Simulation summary

amorphous gallium-zinc oxide (2:1 Ga:Zn), Zn atom (neighbours O at 1.93, 1.96 and 2.00 Å; H at 1.65 Å; nearest metal Ga at 2.81 Å; 1.65 Å from the defect) at interstitial H (charge -1; as H on metal; nearest metals Zn at 1.7 Å, Ga at 1.7 Å, Ga at 2.8 Å, Ga at 3.0 Å and Ga at 3.4 Å)
functional: LAK ΔSCF on r2SCAN geometries
remark: not checked against measurements; a learned potential made the glass; usually not the lowest form at this charge; without the cell's charged background, about 0.2 eV higher per unit of positive charge
core-level Zn 2p binding-energy shift (relative to its element's mean in the defect-free film): 0.74 eV

amorphous SiO2 on amorphous InGaZnO4, Zn atom (bonded to 3 O at 2.00 to 2.07 Å and 1 S at 2.56 Å; bonded to the added S; 2.7 Å into the amorphous InGaZnO4 from the interface) at an O vacancy with added S (charge 0; 1.5 Å into the amorphous InGaZnO4 from the interface) in a stack
functional: PBEsol ΔSCF on HSE06 geometries
remark: atoms' shifts narrowly missed their lab check; one small model of the interface
core-level Zn 2p binding-energy shift (relative to the mean line inside the amorphous InGaZnO4 without the defect): 0.33 eV
initial-state part of the Zn 2p shift (relative to the mean line inside the amorphous InGaZnO4 without the defect): 0.41 eV
final-state (screening) part of the Zn 2p shift (relative to the mean line inside the amorphous InGaZnO4 without the defect): -0.08 eV

InGaZnO4 (amorphous, quench rate = 3 K/ps), metal atom (of those within 4 Å) whose 1s level changes most at interstitial H (charge +1)
functional: LAK ΔSCF on r2SCAN geometries
remark: not checked against measurements; a learned potential made the glass; without the cell's charged background, about 0.2 eV higher per unit of positive charge; most sites include a lasting rearrangement of the glass
core-level Zn 2p binding-energy shift (relative to its element's mean in the defect-free film, mean over 7 sites where that is Zn): 0.20 eV
core-level Zn 2p binding-energy shift (relative to its element's mean in the defect-free film, lowest of 7 sites where that is Zn): -0.20 eV
core-level Zn 2p binding-energy shift (relative to its element's mean in the defect-free film, highest of 7 sites where that is Zn): 0.72 eV

amorphous indium-zinc oxide (2:1 In:Zn), Zn atom (neighbours O at 1.94, 1.94, 1.97 and 1.99 Å; nearest metal Zn at 2.94 Å; 3.94 Å from the defect) at an O vacancy (charge +2; the missing O was bonded to 4 In; nearest metals In at 2.4 Å, In at 2.4 Å, In at 2.7 Å, In at 2.9 Å and Zn at 3.6 Å)
functional: LAK ΔSCF on r2SCAN geometries
remark: not checked against measurements; a learned potential made the glass; without the cell's charged background, about 0.2 eV higher per unit of positive charge
core-level Zn 2p binding-energy shift (relative to its element's mean in the defect-free film): 0.06 eV

amorphous indium-zinc oxide (1:5 In:Zn), Zn atom (with a share of the trapped electrons; neighbours O at 1.85 and 2.10 Å; nearest metal Zn at 2.42 Å; 3.02 Å from the defect) at interstitial H (charge -1; as a hydroxyl; nearest metals Zn at 2.4 Å, Zn at 2.4 Å, In at 2.6 Å, Zn at 2.7 Å and In at 2.9 Å)
functional: HSE06 ΔSCF on r2SCAN geometries
remark: not checked against measurements; a learned potential made the glass; it may ionize in a larger cell; metals trap two of the electrons, and in HSE06 such forms are almost never as stable as charge +1; without the cell's charged background, about 0.2 eV higher per unit of positive charge
core-level Zn 2p binding-energy shift (relative to its element's mean in the defect-free film): 0.07 eV

cubic SZn, V_S-V_Zn, charge 0, atom: Zn with 4 S at 2.27 to 2.38 Å, 3.7 Å from the defect
functional: PBEsol ΔSCF on r2SCAN geometries
remark: such values missed their lab check, which had only other elements
core-level Zn 2p binding-energy shift (relative to the perfect crystal): -0.35 eV

amorphous In-Zn oxide (In:Zn = 1:2), Zn atom (neighbours O at 1.98, 2.01 and 2.13 Å; H at 1.66 Å; nearest metal In at 2.72 Å; 1.66 Å from the defect) at an O vacancy with one H 2.5 Å away (charge -1; as H on metal; the missing O was bonded to 1 In and 3 Zn; the metals nearest to the vacant site are In at 1.6 Å, Zn at 1.8 Å, Zn at 1.8 Å, Zn at 2.1 Å and In at 3.4 Å)
functional: HSE06 ΔSCF on r2SCAN geometries
remark: not checked against measurements; a learned potential made the glass; it may ionize in a larger cell; metals trap two of the electrons, and in HSE06 such forms are almost never as stable as charge +1; without the cell's charged background, about 0.2 eV higher per unit of positive charge
core-level Zn 2p binding-energy shift (relative to its element's mean in the defect-free film): -0.07 eV

amorphous gallium-zinc oxide (1:2 Ga:Zn), Zn atom (with a share of the trapped electrons; neighbours O at 2.00, 2.18 and 2.19 Å; nearest metal Ga at 2.52 Å; 1.5 Å from the defect) at an O vacancy (charge 0; the missing O was bonded to 2 Ga and 1 Zn; nearest metals Zn at 1.5 Å, Ga at 1.9 Å, Ga at 2.4 Å, Zn at 3.2 Å and Zn at 3.4 Å)
functional: HSE06 ΔSCF on r2SCAN geometries
remark: not checked against measurements; a learned potential made the glass
core-level Zn 2p binding-energy shift (relative to its element's mean in the defect-free film): 0.49 eV

a-HfO2 on a-In3GaZn2O8, Zn atom (bonded to 3 O at 1.90 to 2.04 Å and 1 N at 2.01 Å; bonded to the added N; 1.3 Å into the amorphous In3GaZn2O8 from the interface) at an O vacancy with added NH (charge +2; 0.4 Å into the amorphous In3GaZn2O8 from the interface) in a stack
functional: r2SCAN ΔSCF on HSE06 geometries
remark: atoms' shifts narrowly missed their lab check; one small model of the interface; includes a wider rearrangement of the stack; the passivant doesn't stay bonded at the defect; a lower structure may be missing
core-level Zn 2p binding-energy shift (relative to the mean line inside the amorphous In3GaZn2O8 without the defect): 0.01 eV

amorphous InGaZnO_x (In/Ga/Zn molar ratio 3/1/1), Zn atom (neighbours O at 1.95, 2.08, 2.10 and 2.17 Å; H at 1.70 Å; nearest metal Ga at 2.82 Å; 1.7 Å from the defect) at an O vacancy with one H 2.9 Å away (charge -1; as H on metal; the missing O was bonded to 2 In, 1 Ga and 1 Zn; the metals nearest to the vacant site are In at 1.4 Å, Ga at 1.7 Å, In at 2.5 Å, Zn at 2.5 Å and In at 3.6 Å)
functional: LAK ΔSCF on r2SCAN geometries
remark: not checked against measurements; a learned potential made the glass; metals trap two of the electrons, and in HSE06 such forms are almost never as stable as charge +1; without the cell's charged background, about 0.2 eV higher per unit of positive charge
core-level Zn 2p binding-energy shift (relative to its element's mean in the defect-free film): 0.00 eV

amorphous indium-zinc oxide (1:3 In:Zn), Zn atom (neighbours O at 1.95, 2.00, 2.14 and 2.19 Å; H at 1.65 Å; nearest metal Zn at 2.79 Å; 1.65 Å from the defect) at interstitial H (charge -1; as H on metal; nearest metals Zn at 1.7 Å, Zn at 1.8 Å, Zn at 2.4 Å, Zn at 3.0 Å and Zn at 3.3 Å)
functional: LAK ΔSCF on r2SCAN geometries
remark: not checked against measurements; a learned potential made the glass; it may ionize in a larger cell; usually not the lowest form at this charge; without the cell's charged background, about 0.2 eV higher per unit of positive charge
core-level Zn 2p binding-energy shift (relative to its element's mean in the defect-free film): -0.81 eV

amorphous InGaZnO_x (In/Ga/Zn molar ratio 1/1/2), metal atom (of those within 4 Å) whose 1s level changes most at interstitial H (charge +1)
functional: HSE06 ΔSCF on r2SCAN geometries
remark: not checked against measurements; a learned potential made the glass; without the cell's charged background, about 0.2 eV higher per unit of positive charge; some sites include a lasting rearrangement of the glass
core-level Zn 2p binding-energy shift (relative to its element's mean in the defect-free film, mean over 17 sites where that is Zn): 0.23 eV
core-level Zn 2p binding-energy shift (relative to its element's mean in the defect-free film, lowest of 17 sites where that is Zn): -0.28 eV
core-level Zn 2p binding-energy shift (relative to its element's mean in the defect-free film, highest of 17 sites where that is Zn): 0.63 eV

amorphous Al2O3 on amorphous InGaZnO4, Zn atom (bonded to 3 O at 1.99 to 2.10 Å and 1 Ga at 2.46 Å; 1.8 Å from the defect's centre; 3.9 Å into the amorphous InGaZnO4 from the interface) at an O vacancy (charge 0; 3.9 Å into the amorphous InGaZnO4 from the interface) in a stack
functional: PBEsol ΔSCF on HSE06 geometries
remark: atoms' shifts narrowly missed their lab check; one small model of the interface; includes a wider rearrangement of the stack
core-level Zn 2p binding-energy shift (relative to the mean line inside the amorphous InGaZnO4 without the defect): -0.15 eV
initial-state part of the Zn 2p shift (relative to the mean line inside the amorphous InGaZnO4 without the defect): 0.54 eV
final-state (screening) part of the Zn 2p shift (relative to the mean line inside the amorphous InGaZnO4 without the defect): -0.69 eV

amorphous InGaZnO_x (In/Ga/Zn molar ratio 2/1/1), Zn atom (neighbours O at 1.90, 1.97 and 2.02 Å; H at 1.64 Å; nearest metal Zn at 2.72 Å; 1.64 Å from the defect) at an O vacancy with one H 2.3 Å away (charge -1; as H on metal; the missing O was bonded to 1 In, 1 Ga and 1 Zn; the metals nearest to the vacant site are Ga at 1.6 Å, In at 1.8 Å, Zn at 2.6 Å, Zn at 2.9 Å and Ga at 3.4 Å)
functional: LAK ΔSCF on r2SCAN geometries
remark: not checked against measurements; a learned potential made the glass; metals trap two of the electrons, and in HSE06 such forms are almost never as stable as charge +1; without the cell's charged background, about 0.2 eV higher per unit of positive charge
core-level Zn 2p binding-energy shift (relative to its element's mean in the defect-free film): -0.53 eV

amorphous gallium-zinc oxide (1:1 Ga:Zn), Zn atom (neighbours O at 1.92, 2.03 and 2.07 Å; H at 1.60 Å; nearest metal Zn at 2.56 Å; 1.6 Å from the defect) at interstitial H (charge -1; as H on metal; nearest metals Zn at 1.6 Å, Zn at 1.8 Å, Ga at 2.9 Å, Zn at 3.2 Å and Zn at 3.3 Å)
functional: r2SCAN ΔSCF
remark: not checked against measurements; a learned potential made the glass; usually not the lowest form at this charge; without the cell's charged background, about 0.2 eV higher per unit of positive charge
core-level Zn 2p binding-energy shift (relative to its element's mean in the defect-free film): 0.02 eV

amorphous gallium-zinc oxide (1:5 Ga:Zn), Zn atom (neighbours O at 1.97, 1.99 and 2.03 Å; H at 1.56 Å; nearest metal Zn at 2.90 Å; 1.56 Å from the defect) at interstitial H (charge -1; as H on metal; nearest metals Zn at 1.6 Å, Ga at 2.6 Å, Zn at 2.7 Å, Zn at 3.0 Å and Ga at 3.0 Å)
functional: LAK ΔSCF on r2SCAN geometries
remark: not checked against measurements; a learned potential made the glass; usually not the lowest form at this charge; includes a lasting rearrangement of the glass; without the cell's charged background, about 0.2 eV higher per unit of positive charge
core-level Zn 2p binding-energy shift (relative to its element's mean in the defect-free film): 0.00 eV

amorphous In-Ga-Zn oxide (In:Ga:Zn = 1:2:1), metal with a share of the trapped electrons at interstitial H (charge -1; with two electrons trapped on metals)
functional: r2SCAN ΔSCF
remark: not checked against measurements; a learned potential made the glass; without the cell's charged background, about 0.2 eV higher per unit of positive charge; some sites may ionize in a larger cell; some sites include a lasting rearrangement of the glass; most sites are probably less stable than at charge +1
core-level Zn 2p binding-energy shift (relative to its element's mean in the defect-free film, mean over 10 sites where that is Zn): -0.22 eV
core-level Zn 2p binding-energy shift (relative to its element's mean in the defect-free film, lowest of 10 sites where that is Zn): -0.60 eV
core-level Zn 2p binding-energy shift (relative to its element's mean in the defect-free film, highest of 10 sites where that is Zn): 0.19 eV